Computed values

| crystal | space group | case | functional | remark | result |
|---|---|---|---|---|---|
| Co | No. 194 | (0001) cleavage through a layer of substitutional Ag on Co sites, 4.78 Ag per nm² or 1 per 4 primitive cells of the plane, neutral cell, cut between atomic planes 1.98 Å apart | GGA-PBEsol | - | largest magnetic moment on any atom after rigid separation by 2.2 Å 1.76 μB; largest local moment μ_max in the unrelaxed, widely separated halves 1.76 μB |
| amorphous form of InGaZnO4 | - | O atom (bonded to 1 In, 1 Ga and 2 Zn; to 1 In, 2 Ga and 1 Zn without the defect; 2.18 Å from the defect) at an O vacancy holding one H (charge +1; as H on metal; the missing O was bonded to 1 In, 1 Ga and 2 Zn; nearest metals Ga at 1.9 Å, Zn at 2.3 Å, Zn at 2.4 Å, In at 2.5 Å and Zn at 3.2 Å) | r²SCAN | not checked against measurements; a learned potential made the glass; without the cell's charged background, about 0.2 eV higher per unit of positive charge; with the core hole its sign may differ | ΔE_B(O 1s, initial state) with respect to the pristine-film O average 0.17 eV; initial-state O 1s core-level shift (CLS) from the same atom's binding energy in the pristine structure 0.42 eV |
| antiparallel bilayer of MgCl2 on H-MoTe2 in AbA CbA stacking | - | sites lettered from the bottom, anions in capitals, strained to a common lattice | r2SCAN+rVV10 | not checked against measurements | calculated electronic band gap 1.12 eV |
| (111) surface of iridium with 25% of its fcc hollows occupied by oxygen in a 2×2 superstructure | - | Si atom (bonded to 2 H, and to O and Ir of the surface) of intact adsorbed SiH2, coverage 0.98 per nm² | RPBE ΔSCF on r2SCAN+rVV10 geometries | its lab check passed, but had no case like this; at best metastable, as a reacted form is lower; a bond of the surface opens | Si 2p3/2 XPS peak position on a Fermi-referenced binding-energy scale calibrated with one measured line 99.52 eV |
| gaseous SbFCl | - | name: chlorofluoroantimony | ωB97M-V//ωB97X-D3(BJ) | - | proportion of Sb 5p character in the vertically ionised molecular orbital 82 %; proportion of Cl 3p character in the vertically ionised molecular orbital 10 %; proportion of F 2p character in the vertically ionised molecular orbital 5 %; √⟨r²⟩ of the orbital emptied upon vertical ionization 1.8 Å |
| reaction OsOCl3(g) + e⁻ → OsOCl2(g) + Cl⁻(g) | - | - | B2GP-PLYP-D3(BJ)//ωB97X-D3(BJ) | not checked against measurements | thermodynamic threshold (T = 0 K) -0.97 eV |
| gas-phase ion-pair formation e⁻ + MoO2Cl(OEt) → MoOCl(OEt)⁺ + O⁻ + e⁻ | - | - | PBE0-D3(BJ)//ωB97X-D3(BJ) | not checked against measurements | thermodynamic threshold (T = 0 K) 12.81 eV |
| bare Ru(0001) | - | reaction [C4H10O3P]H* + Hf(MeCp)2Me(OMe) → [C4H10O3P]Hf(MeCp)2(OMe)* + CH4 (Hf(MeCp)2Me(OMe) = methoxo(methyl)bis(methylcyclopentadienyl)hafnium) at a full inhibitor layer of butylphosphonic acid (bound by BuPO3H2 → PC4H10O3* + ½ H2; 5.7 per nm²), less one molecule per cell,, 1.57 nm² cell | rev-vdW-DF2//r2SCAN+rVV10 | not checked against measurements; from a constrained structure, not a true saddle; the reference layer relaxed to a lower form | ΔE_TS (vs. separated reactants) 3.44 eV; activation energy from the adsorbed state 4.16 eV |
| wurtzite-structure AlN containing 8.33 at.% magnesium and 8.33 at.% hafnium relative to total cations | - | stress-free, one quasi-random Al40Mg4Hf4N48 cell, single domain | HSE | not checked against measurements | piezoelectric modulus e33 1.92 C/m²; piezoelectric modulus e31 -0.66 C/m²; piezoelectric modulus e15 -0.31 C/m²; e31,f -1.41 C/m² |
| free-standing brookite TiO2(100) slab with 6 cation layers | - | indexed on a 9.2 × 5.4 × 5.1 Å cell, at +2% biaxial strain, bare | HSE06 on r2SCAN+rVV10 geometries | this method missed its lab check; the k-mesh can miss a band edge | bulk-referenced ionization potential (average of the two surfaces) 8.80 eV |
| amorphous SiO2 with 4.1 OH per nm² | - | Mo(CO)6 adsorbed on a full inhibitor layer of 2,2,6,6-tetramethyl-3,5-heptanedione (enol) (bound by Hthd + OH* → C11H19O2* + H2O; 1.4 per nm²), 1.45 nm² cell | r2SCAN+rVV10 | not checked against measurements; one patch of a glass that a learned potential made; the reference layer relaxed to a lower form; the slab has a lower form | energy change on adsorption of the intact molecule (negative if bound) -0.54 eV |
| an O vacancy near the interface of amorphous HfO2 on amorphous InGaZn4O7 | - | 2.7 Å into the amorphous InGaZn4O7 from interface 1, at a site bonded to 1 Ga + 3 Zn | HISS | one site in one model; one charge is only metastable; the glass itself may hold the carrier; includes a wider rearrangement of the stack; not converged with the cell's size; a lower structure may be missing; the same calculation in HSE06 missed its lab check | E(+2/+1) − E_V, with E_V of amorphous InGaZn4O7 4.22 eV; E(+2/0) − E_V, with E_V of amorphous InGaZn4O7 3.50 eV |